Simulation summary

Formula, Space group, Case, Functional, Film refractive index at 400 nm, k_film(400 nm)
LaCuO₃, #167, "gap: HSE06, wavelength: 400, period: 110, width: 33, height: 164", "r2SCAN+U with the gap of HSE06, with independent particles", 2.31, 2.65